According to PBEsol, the Ti2AlC MAX phase (11-20) surface (6.1 Å film) has a work function φ of 3.39 eV. According to PBE, a neutral Sb-on-Se antisite (Sb_Se) in a sheet of Sb2SeTe2 (35-atom cell) (remark: doubtful) has a work function φ of 4.94 eV. At the PBE+D3(BJ) level, a freestanding sheet of CdSnS3 (space group R3m) (2 layers) (remark: doubtful) shows a work function φ of 6.66 eV. According to r2SCAN+SOC, the PbBi (1 1 0) surface (space group P4/mmm) (7.5 Å film) has a work function φ of 3.95 eV. At the PBE level, the CsCl-type CoFe (1 1 0) surface (8.0 Å film) shows a work function φ of 4.85 eV. According to PBE, a (110) film of NbC (about 13 Å thick, with Ti for the outermost Nb) has a work function φ of 3.59 eV. At the RPBE level, the NbP (1 1 0) surface (space group I4_1md) (7.1 Å film) shows a work function φ of 3.56 eV. At the PBE level, the TiMoN (1 0 0) surface (space group I-4m2) (4.2 Å film) shows a work function φ of 3.70 eV. At the PBE level, the delafossite PrCuO2 (11-20) surface (3.7 Å film) shows a work function φ of 2.78 eV. At the PBE level, the TiNbAlC (10-10) surface (space group P-3m1) (13.3 Å film) shows a work function φ of 3.73 eV. According to PBEsol, the Li6AgZn (10-10) surface (space group R-3m) (3.9 Å film) has a work function φ of 2.66 eV. At the PBE level, a thin film exposing the (110) face of MoNi (about 11 Å thick ({100} on the underlying cubic axes), with Ag for the outermost Ni) shows a work function φ of 4.68 eV.